Computed values

Within DFT (PBEsol), the (100) surface of Ru5Pt4 [I4/mmm] (8.1 Å film) is found to have a work function φ of 4.7 eV.
the (100) NbSiSb surface [P4/nmm, No. 129] (film thickness 3.6 Å) was studied in r2SCAN meta-GGA, where its work function φ equals 4.4 eV.
the (100) SrIrBN surface [P4/nmm, No. 129] (film thickness 16.9 Å) was studied in r2SCAN+SOC, where its work function φ equals 3.6 eV.
Within DFT (PBEsol), the (001) IrGeSe surface [P2_1, No. 4] (film thickness 14.2 Å) is found to have a work function φ of 4.7 eV.